When SiH4 on the bare GaN(10-10) surface (coverage 1.01 per nm², reacted: split into SiH3 (on N) and H (on Ga), 1 Si-H bond opened) is calculated with HSE06-D3//r2SCAN+rVV10 (remark: not checked against measurements; other products may be lower), the reactive adsorption energy E_ads vs. gas-phase adsorbate (more negative = stronger binding) is -2.65 eV.

We ran r2SCAN on wurtzite ZnO containing 33.3 at.% magnesium relative to total cations ((0001)-oriented film at -2% biaxial strain, single Zn32Mg16O48 special quasirandom structure, lowest unconstrained polarization-switching path found for 48 formula units) (remark: not checked against measurements) and found that its transition-state energy for polarization switching, relative to the initial polar state is 62.5 meV per formula unit.

When the reaction Si2H5* → SiH* + SiH4(g) (elimination from an adsorbed fragment; the group's SiH3 leaves with one of its own H atoms) at the two atoms of one dimer (Ge-Si2H5 and Ge-H) on hydrogen-passivated (2×1) reconstruction of the germanium (001) surface, outside the reaction site (2.56 nm² supercell) is calculated with transition-state theory on HSE06-D3(BJ)//r2SCAN+rVV10 (remark: not checked against measurements; the products lie above the transition state), the log10 of the rate coefficient in s⁻¹ for crossing the barrier from the path's starting point at 300 °C is -2.4, the log10 of the rate coefficient in s⁻¹ for crossing the barrier from the path's starting point at 400 °C is 0.0 and the log10 of the rate coefficient in s⁻¹ for crossing the barrier from the path's starting point at 500 °C is 1.8.

We ran r2SCAN+rVV10 on hydroxylated rutile SnO2(110) with 4.7 terminal OH and 4.7 bridging OH per nm², with Mo(CO)6 adsorbed (molecular adsorption, coverage 0.78 nm⁻²) and found that its shortest nonbonded O···H distance between adsorbate O and surface H is 2.41 Å.

We ran HSE06 on r2SCAN+rVV10 geometries on layered hexagonal ZnO, held flat (on a wurtzite-phase (0001) template at -2% epitaxial strain) (remark: not checked against measurements) and found that its valence band maximum relative to that of the wurtzite film, aligned at the anions is 0.33 eV and its CBM relative to the wurtzite film's CBM (anion-aligned) is 0.64 eV.

We ran HSE06-D3(BJ)//r2SCAN+rVV10 on the reaction ZrCl4* → Zr vacancy + ZrCl4(g) at a top Zr atom (originally bonded to 6 F) on a-ZrF4 (1.39 nm² supercell) (remark: not checked against measurements; a state may be metastable; one site of one small amorphous model) and found that its E_des of the etch product is 1.44 eV.

We ran LAK on r2SCAN geometries on an O atom (bonded to 1 Ga and 3 Zn; 3.20 Å from the defect) at an O vacancy (charge +2; the missing O was bonded to 1 In, 1 Ga and 2 Zn; nearest metals Ga at 2.2 Å, In at 2.4 Å, Zn at 2.7 Å, Zn at 2.9 Å and Ga at 3.3 Å) in non-crystalline InGaZnO4 formed by cooling at 270 kelvin per picosecond (remark: such values missed their lab check; a learned potential made the glass) and found that its C_Q (e²qQ/h) of ¹⁷O is -2.97 MHz.

When CH3NCH2 adsorbed on the (111) facet of NiSi2 with Si as the terminating layer is calculated with detailed balance with unit sticking on optB88-vdW//rev-vdW-DF2 (remark: the same calculation in rev-vdW-DF2 missed its lab check on binding energies), the log10 of the thermal desorption rate constant k_des in s⁻¹ at 200 °C is 3.2, the log10 of the thermal desorption rate constant k_des in s⁻¹ at 300 °C is 5.7 and the log10 of the thermal desorption rate constant k_des in s⁻¹ at 400 °C is 7.4.

When the reaction O-H* + Hf(NO3)4 → O-Hf(NO3)3* + HNO3 on β-Si3N4(0001) surface terminated with 6.0 OH nm⁻² and 6.0 NH nm⁻² (surface cell area 1.50 nm²) is calculated with optB88-vdW//r2SCAN+rVV10 (remark: r2SCAN+rVV10 missed its lab check on barriers; includes a surface proton's move; the slab has a lower form), the transition-state energy relative to the adsorbed state is 1.10 eV.

When the reaction NH3(g) → NH2* + H* (dissociative adsorption) at the two atoms of one dimer (bare Si and bare Si) on otherwise H-covered Si(001)-2×1 (2.36 nm² cell) is calculated with HSE06-D3(BJ)//r2SCAN+rVV10 with a ωB97M-V cluster correction (remark: not checked against measurements), the E_ads of the unreacted molecule (negative = bound) is -1.47 eV and the reaction energy from separated reactants to product is -2.50 eV.

When a Cl atom (bonded to Ti, and to Ti of the surface; one of 4 alike) of intact adsorbed TiCl4 on pristine TiN(100) (coverage 0.86 × 10¹⁴ cm⁻²) is calculated with PBEsol ΔSCF on r2SCAN+rVV10 geometries (remark: its lab check passed, but had no case like this), the Fermi-referenced Cl 2p3/2 XPS binding energy calibrated to a single measured peak is 199.13 eV.

When [MoO(OH)2(H2O)3]⁺ + H⁺ + e⁻ = [Mo(OH)3(H2O)3]⁺ (aqueous) is calculated with LC-ωPBE-D3(BJ)/SMD//B3LYP-D4 with no outer waters (remark: the same calculation in ωB97M-V/SMD missed its lab check; the method's mean absolute error on like measurements is 0.44 V), the standard potential E° vs. SHE is -0.02 V.